Crystal	Case	Functional	Remark	Result
AlN(10-10), with one NH2 on each top Al and one H on each top N	reaction N-H* + AlHMe2 → N-AlMe2* + H2 (first ligand exchange), 0.93 nm² cell	transition-state theory on r2SCAN+rVV10	this method missed its lab check on barriers	log10 of the rate constant in s⁻¹ from the adsorbed state at 100 °C 3.0; log10 of the rate constant in s⁻¹ from the adsorbed state at 200 °C 5.1; log10 of the rate constant in s⁻¹ from the adsorbed state at 300 °C 6.5; log10 of the rate constant in s⁻¹ from the adsorbed state at 400 °C 7.4
otherwise clean (001) surface of GaAs in the β2(2×4) structure	reaction AsH2C(CH3)3(g) + CH3* → AsHC(CH3)3* + CH4(g) (exchange with a surface group; the molecule's H atom bonds to the surface group's C atom, and the rest of the molecule stays on the surface) at a surface Ga atom at the trench's edge, H* on an As next to the site, 2.55 nm² cell	transition-state theory on rev-vdW-DF2//r2SCAN+rVV10	not checked against measurements	log10 of the rate constant in s⁻¹ from the adsorbed state at 400 °C 2.2; log10 of the rate constant in s⁻¹ from the adsorbed state at 550 °C 4.1; log10 of the rate constant in s⁻¹ from the adsorbed state at 700 °C 5.4
diamond(111), with one H on each top C atom	reaction C-H* + ZnEt2 → C-ZnEt* + C2H6 (ligand exchange on a hydrogen-ended surface), 0.88 nm² cell	transition-state theory on ωB97M-V//r2SCAN+rVV10 with a CCSD(T) cluster correction	not checked against measurements	log10 of the rate constant in s⁻¹ from the adsorbed state at 300 °C -11.5; log10 of the rate constant in s⁻¹ from the adsorbed state at 400 °C -7.9
Nb(110) + 0.8 Br nm⁻² (terrace)	etch step *NbBr2 + *Br → NbBr3(g) (the Nb is an adatom, and takes Br from the terrace), 1.23 nm² supercell	transition-state theory on RPBE//r2SCAN+rVV10	not checked against measurements; a higher saddle may lie on the way; the products lie above the transition state	log10 of the rate coefficient for barrier crossing in s⁻¹ at 25 °C 4.3; log10 of the rate coefficient for barrier crossing in s⁻¹ at 250 °C 7.8; log10 of the rate coefficient for barrier crossing in s⁻¹ at 600 °C 9.6
α-cristobalite SiO2(101) with 4.9 single silanols per nm²	reaction O-SiH3* + Me2NNH2 → O-SiH2(NHNMe2)* + H2 (co-reactant's ligand exchange; following O-H* + SiH3(NiPr2) → O-SiH3* + HNiPr2; the grafted Si is bonded to one O of the surface), 1.63 nm² cell	transition-state theory on rev-vdW-DF2//r2SCAN+rVV10	r2SCAN+rVV10 missed its lab check on barriers	log10 of the rate constant (s⁻¹) for reaction from the adsorbed state at 300 °C -0.2; log10 of the rate constant (s⁻¹) for reaction from the adsorbed state at 400 °C 1.5
otherwise clean (110)-oriented GaSb surface	reaction Ga(C2H5)2* → GaC2H5* + H* + C2H4(g) (β-hydride elimination; the group's β H atom goes to a surface Ga atom that is three or more bonds from its site) at two bonded surface atoms (Ga-H and Sb-Ga(C2H5)2), 1.58 nm² supercell	transition-state theory on r2SCAN+rVV10	not checked against measurements; the products lie above the transition state	log10 of the rate coefficient for crossing the barrier, in s⁻¹, at 400 °C 3.6; log10 of the rate coefficient for crossing the barrier, in s⁻¹, at 550 °C 5.3; log10 of the rate coefficient for crossing the barrier, in s⁻¹, at 700 °C 6.5
bare p(2×2) reconstruction of Ge(100), dimers buckled	reaction SiH(NMe2)3 → SiH(NMe2)2* + NMe2* (dissociative adsorption), 1.28 nm² supercell	transition-state theory on HSE06-D3(BJ)//r2SCAN+rVV10	r2SCAN+rVV10 missed its lab check on barriers; a higher saddle may lie on the way	log10 of the rate constant in s⁻¹ from the adsorbed state at 100 °C -0.1; log10 of the rate constant in s⁻¹ from the adsorbed state at 200 °C 2.6; log10 of the rate constant in s⁻¹ from the adsorbed state at 300 °C 4.4; log10 of the rate constant in s⁻¹ from the adsorbed state at 400 °C 5.6
hydroxylated m-ZrO2(-111) (2.3 terminal OH, 2.3 bridging OH and 2.3 H2O per nm²)	reaction O-H* + Ti(NMe2)4 → O-Ti(NMe2)3* + HNMe2 (first ligand exchange), 1.33 nm² supercell	transition-state theory on HSE06-D3(BJ)//r2SCAN+rVV10	r2SCAN+rVV10 missed its lab check on barriers; a barrierless path may exist; a lower path may exist	log10 of the rate constant in s⁻¹ from the adsorbed state at 100 °C 10.7; log10 of the rate constant in s⁻¹ from the adsorbed state at 200 °C 11.0; log10 of the rate constant in s⁻¹ from the adsorbed state at 300 °C 11.3; log10 of the rate constant in s⁻¹ from the adsorbed state at 400 °C 11.5